- amorphous HfO₂ with 6.7 OH/nm², ZrCl4 adsorbed on a full inhibitor layer of (dimethylamino)trimethylsilane (bound by SiMe3(NMe2) + H* → SiC3H9* + C2H7N; 2.5 per nm²), less one molecule per cell,, surface cell area 1.19 nm², p = 10 Pa: transition-state theory on HSE06-D3(BJ)//r2SCAN+rVV10 (remark: not checked against measurements; one patch of a glass that a learned potential made; with estimated vibrations) common logarithm of the fraction of sites occupied by the intact molecule at equilibrium at 250 °C, disregarding reactions 0.0
- TiN(100) (clean surface), dicarbonyl(cyclopentadienyl)(ethyl)ruthenium adsorbed, surface cell area 1.16 nm², p = 10 Pa: transition-state theory on rev-vdW-DF2//r2SCAN+rVV10 (remark: not checked against measurements) common logarithm of the fraction of sites occupied by the intact molecule at equilibrium at 250 °C, disregarding reactions -3.3